the gas-phase oxidative addition PtCl2(CO)2 + SiH2Cl2 → PtH(SiHCl2)Cl2(CO)2; transition-state theory with Eckart tunneling on CCSD(T)//ωB97X-D3(BJ) (remark: the same calculation in ωB97M-V missed its lab check on rates; may be far slower at low pressure; its basis overbinds saddles with such heavy atoms, so the barrier is probably too low); base-10 logarithm of the limiting high-pressure rate constant k∞ in cm³ molecule⁻¹ s⁻¹ at 100 °C -28.1; base-10 logarithm of the limiting high-pressure rate constant k∞ in cm³ molecule⁻¹ s⁻¹ at 200 °C -25.3; base-10 logarithm of the limiting high-pressure rate constant k∞ in cm³ molecule⁻¹ s⁻¹ at 300 °C -23.4; base-10 logarithm of the limiting high-pressure rate constant k∞ in cm³ molecule⁻¹ s⁻¹ at 400 °C -22.1
bare TiN(100), ordered monolayer of the phosphonic acid C12H27O3P (R-PO(OH)2 → RPO3H* + ½ H2, R = dodecyl), 3.74 molecules per nm², 1 per cell; r2SCAN+rVV10 on rev-vdW-DF2 geometries (remark: this kind of calculation missed its lab check; such changes were mostly too negative); change in work function after coating (Δφ) 0.60 eV
single gas-phase pair of neutral Si and Bi atoms, lowest-energy spin-unrestricted solution found; scalar-relativistic r2SCAN; ⟨S²⟩ at 1.2 Å 0.76; ⟨S²⟩ at 1.3 Å 0.76; ⟨S²⟩ at 1.4 Å 0.76; ⟨S²⟩ at 1.5 Å 0.76; ⟨S²⟩ at 1.6 Å 0.76; ⟨S²⟩ at 1.8 Å 0.76
Cu at the coincidence heterointerface of Rh(111) on Si-terminated 3C-SiC(111), 1 solute per 0.75 nm², 4:3 surface unit cell match, twist angle 30°, SiC strain 0.7% and 0.7%; r2SCAN meta-GGA (remark: not checked against measurements; an idealized interface, with no sites tried inside the SiC); segregation energy at the most stable site, relative to a substitutional site in bulk Rh (negative = favorable segregation) -0.24 eV
the aqueous cleavage of the Si-N bond of Si(NH2)2(OH)-NHSiH3 (a cluster model of silicon nitride) by F⁻, 3 further explicit waters, etchant at 1 mol/L, associative path; r2SCAN-D4/SMD//B3LYP-D4 (remark: this method missed its lab check); Gibbs free energy of the product complex relative to the separated reactants at 25 °C 3.0 kJ mol⁻¹
In-Ga-Zn oxide (amorphous, 1:3:6 metal atomic ratio), O atom (bonded to 1 In and 3 Zn; 2.68 Å from the defect) at interstitial H (charge -1; as H on metal; nearest metals Ga at 1.6 Å, Zn at 1.9 Å, Zn at 2.6 Å, Ga at 2.7 Å and Ga at 3.1 Å); LAK on r2SCAN geometries (remark: such values missed their lab check; a learned potential made the glass; usually not the lowest form at this charge); ¹⁷O quadrupole coupling constant (C_Q) 2.14 MHz
ScAl [Pm-3m], Al self-interstitial, two Al atoms sharing one Al site, pair axis roughly ∥ ⟨-111⟩; RPBE + dilute-defect thermodynamics (remark: not checked against measurements); apparent activation energy of defect formation at 300 °C in the perfectly stoichiometric compound 2.99 eV; effective defect formation energy E_f,eff from the local Arrhenius slope of concentration at 300 °C, off-stoichiometric with 0.2 at.% excess Al 2.47 eV; effective defect formation energy E_f,eff from the local Arrhenius slope of concentration at 300 °C, off-stoichiometric with 0.2 at.% excess Sc 3.34 eV
electron-induced dipolar dissociation of gaseous BFI into I⁻ and BF⁺; CCSD(T)//ωB97X-D3(BJ) (remark: not checked against measurements); 0 K thermochemical limit for the reaction 9.28 eV
an In vacancy with added 2 H near the interface of amorphous HfO2 on amorphous In3GaZn2O8, 3.2 Å into the amorphous In3GaZn2O8 from interface 1; r2SCAN meta-GGA (remark: one site in one model; includes a wider rearrangement of the stack; a broken-symmetry spin state; not checked against measurements); EB (positive = exothermic binding) from 2 atomic H, same charge +2 on both sides of the reaction 8.62 eV
In-Ga-Zn oxide (amorphous, 2:1:1 metal atomic ratio), Zn atom (bonded to 4 O; 2.69 Å from the defect) at interstitial H (charge -1; as H on metal; nearest metals Ga at 1.8 Å, In at 2.1 Å, Zn at 2.6 Å, Zn at 2.7 Å and In at 3.0 Å); LAK on r2SCAN geometries (remark: such values missed their lab check; a learned potential made the glass; usually not the lowest form at this charge); C_Q (e²qQ/h) of ⁶⁷Zn -21.1 MHz
Cl-passivated Si(001)-(2×1), reaction PH3(g) + Cl* → PH2* + HCl(g) (exchange with a surface group; the two bonds swap partners) at a surface Ge atom next to Ge, 2.36 nm² supercell; r2SCAN+rVV10 (remark: not checked against measurements; includes a rearrangement after desorption); max(Ej − Ei) over all states i and later states j of the reaction path, including the desorbed state 0.66 eV
reaction Ir(chd)* + O* → Ir* + cyclo[CH(O)CHCH2CH2CHCH]* on Ir(111), chd: 1,3-cyclohexadiene; RPBE//rev-vdW-DF2 (remark: this method puts whole depositions too far uphill); reaction energy E_rxn, non-interacting separate adsorbates 1.81 eV
amorphous HfO2 film surface with an areal OH density of 6.7/nm², reaction O-H* + Ru(EtCp)2 → O-Ru(EtCp)* + EtCpH (Ru(EtCp)2 = bis(ethylcyclopentadienyl)ruthenium) at a full inhibitor layer of trimethoxy(propyl)silane (bound by Si(nPr)(OMe)3 + H* → SiC5H13O2* + CH4O; 2.5 per nm²), less one molecule per cell,, 1.19 nm² periodic slab, gas held at 10 Pa; transition-state theory on rev-vdW-DF2//r2SCAN+rVV10 (remark: not checked against measurements; a surface atom is drawn up, over an unknown barrier; an unconfirmed saddle; one patch of a glass that a learned potential made; with estimated vibrations); Arrhenius activation energy of the surface reaction starting from the adsorbed state at 250 °C 3.08 eV; log10 of the first-order rate constant for reaction of the adsorbed species, in s⁻¹, at 250 °C -17.2; log10 of the rate constant of the reverse reaction in s⁻¹ at 250 °C 7.5; decadic logarithm of the reaction probability per incident molecule at 250 °C -28.7
Ta-substituted TaSi2(10-12) (Si-terminated, one Si → Ta, site depth 4.2 Å); RPBE on rescaled rev-vdW-DF2 geometries (remark: the same calculation in rev-vdW-DF2 missed its lab check on pure metals); formation energy of substitutional Ta on the Si site (referenced to the elemental solids) 1.78 eV
amorphous SiO2 with 4.1 OH per nm², etch step (*O)3Si(OH) + FNO(g) → (*O)3SiF + OH(NO)(g) (FNO replacing OH), at a site where one Si atom starts bonded to O at 1.59, O at 1.61, O at 1.64, O at 1.65 Å, 1.45 nm² cell; transition-state theory on HSE06-D3(BJ)//r2SCAN+rVV10 (remark: r2SCAN+rVV10 missed its lab check on barriers; a lower path may exist; one patch of a glass that a learned potential made; one site of one small amorphous model; the saddle may be that of another motion; the surface is metastable, as it has a lower form); log10 of the rate of passing over the activation barrier in s⁻¹ per available site, gas reactant at 1 Torr, 25 °C -7.1; log10 of the rate of passing over the activation barrier in s⁻¹ per available site, gas reactant at 1 Torr, 250 °C -3.9; log10 of the rate of passing over the activation barrier in s⁻¹ per available site, gas reactant at 1 Torr, 600 °C -2.0; log10 of the rate coefficient in s⁻¹ for crossing the activation barrier from the adsorbed state, 25 °C -1.8; log10 of the rate coefficient in s⁻¹ for crossing the activation barrier from the adsorbed state, 250 °C 3.9; log10 of the rate coefficient in s⁻¹ for crossing the activation barrier from the adsorbed state, 600 °C 6.8
In-Ga-Zn oxide (amorphous, 5:1:6 metal atomic ratio), O atom (bonded to 3 In and 1 Zn; 3.36 Å from the defect) at interstitial H (charge -1; as a hydroxyl; nearest metals In at 2.2 Å, Zn at 2.4 Å, Zn at 2.5 Å, In at 2.5 Å and In at 2.9 Å); r2SCAN meta-GGA (remark: not checked against measurements; a learned potential made the glass; metals trap two of the electrons, and in HSE06 such forms are almost never as stable as charge +1; includes a lasting rearrangement of the glass; without the cell's charged background, about 0.2 eV higher per unit of positive charge; with the core hole its sign may differ); O 1s binding energy shift in the initial-state approximation, relative to the O mean in the pristine film -0.47 eV; initial-state O 1s core-level binding energy shift relative to the same atom in the defect-free structure 0.01 eV